Calculated properties

compound & system & theory & remark & initial-state Ti 2p binding energy shift due to the defect, for a single atom 1.9 Å from the defect centre [eV] & initial-state Hf 4f binding energy shift due to the defect, for a single atom 2.6 Å from the defect centre [eV] & initial-state O 1s binding energy shift due to the defect, for a single atom 2.7 Å from the defect centre [eV] & initial-state O 1s binding energy shift due to the defect, for a single atom 2.8 Å from the defect centre [eV] & initial-state N 1s binding energy shift due to the defect, for a single atom 2.8 Å from the defect centre [eV] & average initial-state N 1s BE shift due to the defect for 2 atoms 2.9 Å from its center [eV] \\
\hline
amorphous HfO2 sandwiched between TiN(001) electrodes with 5.2 additional O atoms/nm² & F on O's site (1.9 Å into the amorphous HfO2 from the electrode's outer plane; nearest its centre are F at 0.0 Å, Ti at 1.9 Å and Hf at 2.6 Å) in a stack & PBEsol on r²SCAN geometries & atoms' shifts narrowly missed their lab check; one small model of the interface; the stack has a lower, rebuilt form & 0.55 & 0.12 & 0.10 & 0.12 & 0.11 & 0.10 \\